interstitial hydrogen in amorphous InGaZnO4 quenched at 270 K/ps, independent structural model 4 with 168 atoms by HSE06 hybrid DFT (remark: a learned potential made the glass; not checked against measurements; the RPA puts such levels lower in energy) => charge transition level ε(+1/-1) below the CBM using the lowest-energy site of each charge state (-1 state restricted to the hydride) -0.74 eV, trap depth below E_C of the (+1/-1) level, with the energetically preferred site taken for each charge -0.31 eV
(101)-oriented α-cristobalite SiO2 with a single-silanol surface concentration of 4.9 × 10¹⁴ cm⁻², C atom (in a molecule with no bond to the surface; bonded to 2 H, N and C; one of 3 alike) of intact adsorbed NEt3, adsorbed at a surface density of 0.61 × 10¹⁴ per cm² by PBEsol ΔSCF on r²SCAN+rVV10 geometries (remark: its lab check passed, but had no case like this) => carbon 1s ionisation energy referred to the adsorbate-free surface's vacuum level after calibration against a single measured line 291.52 eV
(0001) surface of ruthenium with every fcc hollow occupied by one hydrogen atom, N atom (bonded to O, and to 3 Ru of the surface) of intact adsorbed NO, adsorbed at a surface density of 0.99 × 10¹⁴ per cm² by r²SCAN ΔSCF on r²SCAN+rVV10 geometries (remark: not checked against measurements; a bond of the surface opens) => shift in N 1s core ionisation energy (binding energy plus adsorbate-free surface work function) relative to nitrogen attached to 3 H in NH3 gas -0.61 eV, initial-state contribution to ΔCEBE(N 1s) w.r.t. N bonded to 3 H in an isolated NH3 molecule, with the work function φ of the adsorbate-free slab added 5.01 eV, screening contribution to the N 1s binding energy shift with respect to N bound to 3 H in gaseous NH3, with the work function of the adsorbate-free surface added -5.62 eV
clean Mo(110) surface, C atom (bonded to 2 H, C and Ga, and to Mo of the surface; one of 2 alike) of intact adsorbed GaEt3, adsorbed at a surface density of 0.89 × 10¹⁴ per cm² by r²SCAN ΔSCF on r²SCAN+rVV10 geometries (remark: not checked against measurements; at best metastable, as a reacted form is lower) => core-level C 1s binding-energy shift (relative to C bonded to 2 H, C and Ga in gaseous GaEt3, after adding the adsorbate-free surface's work function) -1.13 eV, initial-state part of the C 1s shift (relative to C bonded to 2 H, C and Ga in gaseous GaEt3, after adding the adsorbate-free surface's work function) 1.61 eV, final-state (screening) part of the C 1s shift (relative to C bonded to 2 H, C and Ga in gaseous GaEt3, after adding the adsorbate-free surface's work function) -2.74 eV
ruthenium monosilicide (RuSi) (space group Pm-3m, #221), V_Ru-V_Si divacancy by r2SCAN meta-GGA (remark: this method missed its lab check on diffusion in compounds) => effective energy of formation of the defect at 300 °C, stoichiometric crystal 1.22 eV
bare m-HfO2(-111) surface, C atom (bonded to H, 2 C and Ru, and to Hf of the surface) of intact adsorbed Ru(EtCp)2, adsorbed at a surface density of 0.76 × 10¹⁴ per cm² by r²SCAN ΔSCF on r²SCAN+rVV10 geometries (remark: its lab check passed, but had no case like this) => carbon 1s ionisation energy referred to the adsorbate-free surface's vacuum level after calibration against a single measured line 289.74 eV
silicon (Si), tin-vacancy complex (Sn_Si–v_Si), net spin moment: 1 μB for charge +1, 2 μB for charge 0 by HSE06 + one-dimensional multiphonon theory (remark: it has rearranged away from the named sites; the spin is unsure; from an extrapolated curve; other routes probably dominate; such values missed their lab check badly, and real capture can be far faster) => direct MPE hole capture cross section at 300 K (initial charge 0) 3.1e-18 cm², direct MPE hole capture cross section at 150 K (initial charge 0) 9.7e-19 cm², direct MPE hole capture cross section at 450 K (initial charge 0) 8.5e-18 cm², direct multiphonon hole capture coefficient at 300 K for the defect in charge state 0 4.9e-11 cm³/s, apparent activation energy E_σ for hole capture at charge 0, from the cross-section near 300 K 0.06 eV
solid Zn4(dmae)4(Me)4, molecular crystal, space group P42/n, 2 formula units per primitive cell by r²SCAN+rVV10//rev-vdW-DF2 (remark: the same calculation in rev-vdW-DF2 missed its lab check on differences between like compounds; melting and decomposition are ignored) => log10 VP (Pa, 25 °C) -8.8, log10 VP (Pa, 150 °C) -1.4, log10 VP (Pa, 200 °C) 0.4, log10 VP (Pa, 250 °C) 2.0, sublimation temperature at 1 Torr vapor pressure 529 K